Calculated properties

According to r²SCAN ΔSCF, a Ga atom (neighbours O at 1.82, 1.83, 1.91 and 1.99 Å; nearest metal Zn at 2.89 Å; 2.32 Å from the defect) at an O vacancy (charge +2; the missing O was bonded to 2 In, 1 Ga and 1 Zn; nearest metals In at 2.0 Å, Zn at 2.3 Å, Ga at 2.3 Å, In at 2.7 Å and In at 3.4 Å) in a-InGaZnO (In:Ga:Zn = 4:2:3) (remark: not checked against measurements; a learned potential made the glass; the structure isn't a minimum in HSE06; without the cell's charged background, about 0.2 eV higher per unit of positive charge) has a ΔBE(Ga 2p) relative to the Ga mean in the defect-free film of 0.47 eV.

At the r²SCAN ΔSCF level, a Ga atom (neighbours O at 1.87, 1.92, 1.98 and 2.00 Å; H at 1.68 Å; nearest metal Ga at 2.95 Å; 1.68 Å from the defect) at an O vacancy holding two H (charge 0; as two H on metals; the missing O was bonded to 1 In and 3 Ga; nearest metals Ga at 2.1 Å, Ga at 2.1 Å, In at 2.3 Å, Ga at 2.8 Å and In at 3.5 Å) in amorphous In-Ga oxide (In:Ga = 1:5) (remark: not checked against measurements; a learned potential made the glass) shows a ΔBE(Ga 2p) relative to the Ga mean in the defect-free film of -0.35 eV.

At the r²SCAN ΔSCF level, a Ga atom (with a share of the trapped electrons; neighbours O at 1.86, 1.86 and 1.93 Å; nearest metal In at 2.65 Å; 1.8 Å from the defect) at an O vacancy (charge 0; the missing O was bonded to 2 In and 1 Ga; nearest metals Ga at 1.8 Å, In at 1.8 Å, In at 2.7 Å, Ga at 2.9 Å and Zn at 3.3 Å) in InGaZnO4 (amorphous, low density, 5.53 g/cm³) (remark: not checked against measurements; a learned potential made the glass) shows a ΔBE(Ga 2p) relative to the Ga mean in the defect-free film of -0.68 eV.

According to LAK ΔSCF on r²SCAN geometries, a Ga atom (with a share of the trapped electrons; neighbours O at 1.86, 1.89 and 1.90 Å; nearest metal Ga at 2.51 Å; 1.6 Å from the defect) at an O vacancy (charge 0; the missing O was bonded to 1 In and 2 Ga; nearest metals Ga at 1.5 Å, Ga at 1.6 Å, In at 2.7 Å, Zn at 3.3 Å and In at 3.5 Å) in a-InGaZnO (In:Ga:Zn = 1:3:2) (remark: not checked against measurements; a learned potential made the glass) has a ΔBE(Ga 2p) relative to the Ga mean in the defect-free film of -0.15 eV.

At the r²SCAN ΔSCF level, a Ga atom (neighbours O at 1.81, 1.83, 1.85 and 1.88 Å; nearest metal In at 3.20 Å; 3.94 Å from the defect) at an O vacancy (charge +2; the missing O was bonded to 3 In and 1 Ga; nearest metals Ga at 2.1 Å, In at 2.4 Å, In at 2.6 Å, Ga at 3.2 Å and In at 3.3 Å) in In-Ga-O in the amorphous phase (In:Ga at. ratio 2:1) (remark: not checked against measurements; a learned potential made the glass; without the cell's charged background, about 0.2 eV higher per unit of positive charge) shows a ΔBE(Ga 2p) relative to the Ga mean in the defect-free film of -0.16 eV.

At the HSE06 ΔSCF on r²SCAN geometries level, a Ga atom (neighbours O at 1.83, 1.89 and 1.89 Å; H at 1.62 Å; nearest metal Zn at 3.13 Å; 1.62 Å from the defect) at an O vacancy holding one H (charge -1; as H on metal; the missing O was bonded to 1 In, 1 Ga and 1 Zn; nearest metals Ga at 1.8 Å, Zn at 2.1 Å, In at 2.7 Å, In at 3.0 Å and Zn at 3.0 Å) in a-InGaZnO (In:Ga:Zn = 5:1:6) (remark: not checked against measurements; a learned potential made the glass; it may ionize in a larger cell; metals trap two of the electrons, and in HSE06 such forms are almost never as stable as charge +1; includes a lasting rearrangement of the glass; without the cell's charged background, about 0.2 eV higher per unit of positive charge) shows a ΔBE(Ga 2p) relative to the Ga mean in the defect-free film of 0.56 eV.

At the HSE06 ΔSCF on r²SCAN geometries level, a Ga atom (neighbours O at 1.82, 1.85 and 1.87 Å; H at 1.59 Å; nearest metal Zn at 3.03 Å; 1.59 Å from the defect) at an O vacancy holding one H (charge -1; as H on metal; the missing O was bonded to 1 In, 1 Ga and 2 Zn; nearest metals In at 1.9 Å, Ga at 1.9 Å, Zn at 2.4 Å, Zn at 2.4 Å and Zn at 3.4 Å) in a-InGaZnO (In:Ga:Zn = 2:1:3) (remark: not checked against measurements; a learned potential made the glass; it may ionize in a larger cell; metals trap two of the electrons, and in HSE06 such forms are almost never as stable as charge +1; without the cell's charged background, about 0.2 eV higher per unit of positive charge) shows a ΔBE(Ga 2p) relative to the Ga mean in the defect-free film of 0.12 eV.

According to LAK ΔSCF on r²SCAN geometries, a Ga atom (neighbours O at 1.84, 1.84 and 1.88 Å; H at 1.59 Å; nearest metal Ga at 3.00 Å; 1.59 Å from the defect) at an O vacancy holding two H (charge 0; as two H on metals; the missing O was bonded to 2 In, 1 Ga and 1 Zn; nearest metals Zn at 1.9 Å, Ga at 2.1 Å, In at 2.5 Å, In at 3.1 Å and In at 3.6 Å) in a-InGaZnO (In:Ga:Zn = 3:2:1) (remark: not checked against measurements; a learned potential made the glass) has a ΔBE(Ga 2p) relative to the Ga mean in the defect-free film of -0.18 eV.

At the HSE06 ΔSCF on r²SCAN geometries level, a Ga atom (neighbours O at 1.82, 1.90 and 1.91 Å; H at 1.58 Å; nearest metal Ga at 3.23 Å; 1.58 Å from the defect) at an O vacancy holding two H (charge 0; as two H on metals; the missing O was bonded to 3 Ga; nearest metals Ga at 1.9 Å, Ga at 2.0 Å, Ga at 2.4 Å, Ga at 3.3 Å and Ga at 3.4 Å) in Ga-Zn-O in the amorphous phase (Ga:Zn at. ratio 2:1) (remark: not checked against measurements; a learned potential made the glass) shows a ΔBE(Ga 2p) relative to the Ga mean in the defect-free film of 0.37 eV.

At the HSE06 ΔSCF on r²SCAN geometries level, a Ga atom (neighbours O at 1.77, 1.78 and 1.79 Å; nearest metal Zn at 3.07 Å; 2.04 Å from the defect) at an O vacancy (charge +2; the missing O was bonded to 1 Ga and 2 Zn; nearest metals Zn at 2.0 Å, Ga at 2.0 Å, Zn at 2.5 Å, Zn at 3.2 Å and Ga at 3.2 Å) in amorphous Ga-Zn oxide (Ga:Zn = 1:5) (remark: not checked against measurements; a learned potential made the glass; without the cell's charged background, about 0.2 eV higher per unit of positive charge) shows a ΔBE(Ga 2p) relative to the Ga mean in the defect-free film of 1.39 eV.

At the HSE06 ΔSCF on r²SCAN geometries level, the nearest metal to an H on metal at an O vacancy holding two H (charge +2) in a-Ga2O3 (remark: not checked against measurements; a learned potential made the glass; without the cell's charged background, about 0.2 eV higher per unit of positive charge) shows a Ga 2p BE shift vs. the defect-free film's Ga mean (average of 4 Ga sites) of 0.34 eV, a Ga 2p binding energy minus its mean value in the defect-free film (minimum over 4 Ga sites) of -0.02 eV and a highest Ga 2p core-level shift among 4 Ga sites, relative to the mean Ga 2p binding energy of the defect-free film of 0.62 eV.

At the r²SCAN ΔSCF on HSE06 geometries level, a Ga atom (bonded to 4 As at 2.45 to 2.46 Å; 7.8 Å into the GaAs from the interface) in a stack of coherently strained Al0.25Ga0.75As on GaAs(001) (remark: atoms' shifts narrowly missed their lab check; one small model of the interface; the alloy is an ordered stand-in) shows a Ga 2p BE shift (reference: mean peak position inside the GaAs) of 0.00 eV.